Ga4RhSr (Pmma)
functional: DFT (r2SCAN)
reflectance (450 nm): 60 %
reflectance (550 nm): 59 %
reflectance (633 nm): 59 %
reflectance (650 nm): 59 %

NiSi2Y2Zn (Pmm2)
functional: DFT (r2SCAN)
reflectance (450 nm): 26 %
reflectance (550 nm): 43 %
reflectance (633 nm): 61 %
reflectance (650 nm): 63 %

BHf2InTi (P4/mmm)
functional: DFT (r2SCAN)
reflectance (450 nm): 53 %
reflectance (550 nm): 51 %
reflectance (633 nm): 47 %
reflectance (650 nm): 47 %

Ni2Sc2Ti (P4/mbm)
functional: DFT (r2SCAN)
reflectance (450 nm): 52 %
reflectance (550 nm): 52 %
reflectance (633 nm): 53 %
reflectance (650 nm): 54 %

AgSeTe (R3m)
functional: r2SCAN+rVV10
reflectance (450 nm): 26 %
reflectance (550 nm): 30 %
reflectance (633 nm): 39 %
reflectance (650 nm): 41 %

Al2CuNiRh4 (P4/mmm)
functional: DFT (r2SCAN)
reflectance (450 nm): 56 %
reflectance (550 nm): 60 %
reflectance (633 nm): 60 %
reflectance (650 nm): 59 %

Ir2Y2Zr3 (C2/m)
functional: DFT (r2SCAN)
reflectance (450 nm): 47 %
reflectance (550 nm): 52 %
reflectance (633 nm): 53 %
reflectance (650 nm): 53 %

IrPd2Zn4 (I4/mmm)
functional: DFT (r2SCAN)
reflectance (450 nm): 48 %
reflectance (550 nm): 53 %
reflectance (633 nm): 52 %
reflectance (650 nm): 53 %